Computed values

At the r²SCAN level, Ba8Al10O5(BO3)12 (P-1, #2) shows a strongest infrared line wavenumber of 1237 cm-1, a highest infrared intensity among the vibrational modes of 8309 km/mol, an infrared intensity sum of 53400 km/mol and a frequency of the highest polar LO mode of 1421 cm-1.
At the r2SCAN+rVV10 and r2SCAN level, GaGeTe (R-3m) shows a strongest infrared line wavenumber of 180 cm-1, a highest infrared intensity among the vibrational modes of 209 km/mol, an infrared intensity sum of 232 km/mol and a frequency of the highest polar LO mode of 276 cm-1.
According to r²SCAN, Rb2CdO2 (Pbcn, #60) has a strongest infrared line wavenumber of 307 cm-1, a highest infrared intensity among the vibrational modes of 570 km/mol, an infrared intensity sum of 1826 km/mol and a frequency of the highest polar LO mode of 462 cm-1.
According to r²SCAN, anti-Ruddlesden–Popper Ca4As2O (I4/mmm, #139) has a strongest infrared line wavenumber of 429 cm-1, a highest infrared intensity among the vibrational modes of 1373 km/mol, an infrared intensity sum of 4053 km/mol and a frequency of the highest polar LO mode of 471 cm-1.
According to r²SCAN, HZO (P2_1/c, #14) has a strongest infrared line wavenumber of 267 cm-1, a highest infrared intensity among the vibrational modes of 2606 km/mol, an infrared intensity sum of 8410 km/mol and a frequency of the highest polar LO mode of 738 cm-1.
At the r²SCAN level, Ba3Al2N4 (Pnna, #52) shows a strongest infrared line wavenumber of 530 cm-1, a highest infrared intensity among the vibrational modes of 2256 km/mol, an infrared intensity sum of 9811 km/mol and a frequency of the highest polar LO mode of 716 cm-1.
According to r²SCAN, CsHSO4 (P21/c) has a strongest infrared line wavenumber of 2934 cm-1, a highest infrared intensity among the vibrational modes of 2069 km/mol, an infrared intensity sum of 5777 km/mol and a frequency of the highest polar LO mode of 3038 cm-1.
At the r²SCAN level, Ca3LaP3 (P2_13, #198) shows a strongest infrared line wavenumber of 232 cm-1, a highest infrared intensity among the vibrational modes of 853 km/mol, an infrared intensity sum of 5183 km/mol and a frequency of the highest polar LO mode of 328 cm-1.
At the r2SCAN+U and HSE06 level, Mg2NiTa2O8 (C2/c, #15) shows a strongest infrared line wavenumber of 480 cm-1, a highest infrared intensity among the vibrational modes of 1435 km/mol, an infrared intensity sum of 11461 km/mol and a frequency of the highest polar LO mode of 861 cm-1.
At the r²SCAN level, Sc(TeO3)F (Pnna, #52) shows a strongest infrared line wavenumber of 409 cm-1, a highest infrared intensity among the vibrational modes of 835 km/mol, an infrared intensity sum of 5186 km/mol and a frequency of the highest polar LO mode of 839 cm-1.
At the r²SCAN level, AlF3 (Pm-3m) shows a strongest infrared line wavenumber of 665 cm-1, a highest infrared intensity among the vibrational modes of 872 km/mol, an infrared intensity sum of 1501 km/mol and a frequency of the highest polar LO mode of 814 cm-1.
According to r²SCAN, Ca3Sn2O7 (Cmc2_1, #36) has a strongest infrared line wavenumber of 388 cm-1, a highest infrared intensity among the vibrational modes of 903 km/mol, an infrared intensity sum of 8570 km/mol and a frequency of the highest polar LO mode of 707 cm-1.